Calculated properties

With r²SCAN+rVV10, we obtain for Sr2GaAlSe5 (Cmc21) a volume of 25 Å³/atom.

With DFT-r2SCAN, we obtain for Cs₅Au₄Br (Immm) an electron mass (along a) of 0.48 m_e, an electron mass (along b) of 0.49 m_e and an electron mass (along c) of 1.4 m_e.

Calculations on Cu₁₃Ge₂ (P-1) with DFT-r2SCAN yield a plasma frequency of 5.94 eV, a rms Fermi velocity of 7.82 ×10⁵ m/s, a resistivity times mean free path of 11.4 ×10⁻¹⁶ Ω m², a lowest plasma frequency of 5.69 eV, a highest plasma frequency of 6.23 eV and a resistivity times mean free path along best axis of 10.4 ×10⁻¹⁶ Ω m².

With DFT-r2SCAN, we obtain for Mn₂AlB₂ (P4/mbm) an elastic constant (C11) of 505 GPa, an elastic constant (C12) of 142 GPa, an elastic constant (C13) of 103 GPa, an elastic constant (C33) of 481 GPa, an elastic constant (C44) of 203 GPa and an elastic constant (C66) of 189 GPa.

Calculations on Rb₄PbO₃ (Pbca) with DFT-HSE06 yield a computed least direct gap of 3.22 eV, a computed band gap with spin-orbit coupling of 3.18 eV and a computed least direct gap with spin-orbit coupling of 3.22 eV.

Calculations on the 193Ir Mössbauer parameters of CeIrSb (Pnma) with DFT-r2SCAN yield an isomer shift against Ir metal (Ir) of -0.01 mm/s.

Calculations on Ca₂AuSn (P4/mmm) with DFT-r2SCAN yield a bulk modulus of 49 GPa.

Calculations on Na₃Sc₃SnSe₈ (R-3m) with r²SCAN+rVV10 yield a formation energy of -1.5 eV/atom.

Calculations on Au₅AlSn₄ (P-1) with DFT-r2SCAN yield a nearest neighbours (Au–Al) of 2.54 Å and a nearest neighbours (Au–Sn) of 2.77 Å.

With DFT-r2SCAN, we obtain for ScCo₂Ni₄ (I4/mmm) a volume of 12 Å³/atom.

Calculations on Cu₂Al₂TeS₃ (C2) with DFT-r2SCAN yield a field gradient Vzz (Cu) of 1.68 ×10²¹ V/m², a field gradient's asymmetry (Cu) of 0.33, a quadrupole coupling size (Cu) of 8.91 MHz, a highest NQR line (Cu) of 4.54 MHz, a field gradient Vzz (Al) of 0.37 ×10²¹ V/m² and a field gradient's asymmetry (Al) of 0.79.

Calculations on Ti₂Co₂Ga (Immm) with DFT-r2SCAN yield an electrons per atom (filled shells, Ga 4p) of 2.7 and a band centre from the Fermi level (filled shells, Ga 4p) of -3.41 eV.

With DFT-r2SCAN, we obtain for orthorhombic Cs₂MoO₄ an elastic constant (C44) of 2.9 GPa, an elastic constant (C55) of 11.6 GPa and an elastic constant (C66) of 8.8 GPa.

Calculations on Ti2Fe2Co2InGa (P-4m2) with DFT-r2SCAN yield an electrons per atom (filled shells, Ga 4p) of 2.8 and a band centre from the Fermi level (filled shells, Ga 4p) of -3.25 eV.

With DFT-r2SCAN, we obtain for Mn₂VSe₄ (C2/m) a net magnetic moment of 1.6 μB/atom.

Calculations on Rb₂HgGeBr₆ (R-3) with r²SCAN+rVV10 shifted to the HSE06 gap yield a refractive index at long wavelengths of 2.39, an electronic permittivity of 5.69, a refractive index at 589 nm of 2.34, a birefringence at long wavelengths of 0.026, a birefringence at 589 nm of 0.031 and an onset of direct absorption at 1 per μm of 1.93 eV.

With DFT-r2SCAN, we obtain for WO₃ (P4/nmm) an electrons per atom (filled shells, W 5d) of 3.0, a band centre from the valence band top (filled shells, W 5d) of -4.73 eV, an electrons per atom (filled shells, O 2p) of 4.8 and a band centre from the valence band top (filled shells, O 2p) of -3.04 eV.

Calculations on Ti5FeSb3 (P63/mcm) with DFT-r2SCAN yield a plasma frequency of 2.22 eV, a rms Fermi velocity of 2.12 ×10⁵ m/s, a resistivity times mean free path of 24.4 ×10⁻¹⁶ Ω m², a lowest plasma frequency of 1.77 eV, a highest plasma frequency of 2.92 eV and a resistivity times mean free path along best axis of 16.4 ×10⁻¹⁶ Ω m².

With r²SCAN+rVV10, we obtain for AuSe₂Br (Cm) an interband onset of 0.42 eV, a sunlight absorbed by an opaque piece of 52 %, a daylight through a 10 nm film of 30 %, a width of hyperbolic range of 0.74 eV and a mean interband ε2 from 800 to 2500 nm of 11.

Calculations on Ag₃MnCl₇ (Cm) with DFT-HSE06 yield a computed gap of one spin of 3.75 eV.

Calculations on Cs₂OsCl₂F₄ (Fmmm) with r²SCAN+rVV10 shifted to the HSE06 gap yield a computed onset above band gap of 1.34 eV, an onset of direct absorption at 10 per μm of 3.36 eV, a direct absorption at 589 nm of 0.0082 per μm and an efficiency of an ideal solar cell 0.5 μm thick by direct absorption of 0.8 %.

With DFT-r2SCAN, we obtain for Rb₃CdZn₂F₉ (P-3m1) a field gradient Vzz (Cd) of -1.06 ×10²¹ V/m², a field gradient's asymmetry (Cd) of 0.00, a field gradient Vzz (Zn) of 0.186 ×10²¹ V/m², a field gradient's asymmetry (Zn) of 0.00, a quadrupole coupling size (Zn) of 0.548 MHz and a highest NQR line (Zn) of 0.164 MHz.

Calculations on NaLi₂MnH₆ (R3) with DFT-r2SCAN yield a net magnetic moment of 0.2 μB/atom.

With DFT-HSE06, we obtain for SrMoO₃ (C2/m) a computed least direct gap of 1.10 eV.